Crystal; Space group; Case; Functional; Volume [A^3/atom]
LaLuAg2Cu2Zn6; Imm2; -; DFT-HSE06; 17.9
AgAuCuVTe4; P222; -; HISS; 30.6
Zn2Mg2SeTe3; R3m; +2% uniaxial strain along [11-20]; AM05; 29.4
Ba2SrSb2; P-3m1; -; DFT (LDA); 39.7
LaSc2Mg3; P4/mmm; -; rMS-RPBEl; 26.4
TiW; Fd-3m; -; DFT (LDA); 15.3
TaNiAl; P-6m2; -; DFT (LDA); 13.8
Cd4Hg2Se2TeS3; C2; at 4 GPa; r2SCAN+rVV10; 26.0
HfSe3; P21/m; -1.5% biaxial strain in the (001) plane; HSE06+D3(BJ); 21.5
Sr2SiSe5; Cm; -; DFT (LDA); 26.3
HfRhAu2; P4/mmm; -; DFT-PBEsol; 16.6
In3As2Sb; P63mc; -; DFT (LDA); 29.9
CuAgIn2S4; I-4; -; DFT (LDA); 21.5
Cd2YSi2; I4/mmm; -; PET-MAD-S 1.6 (machine-learned potential); 20.4
IrGe2; P6/mmm; -; LAK; 16.6
HfAuIn; F-43m; -; DFT-r2SCAN; 22.1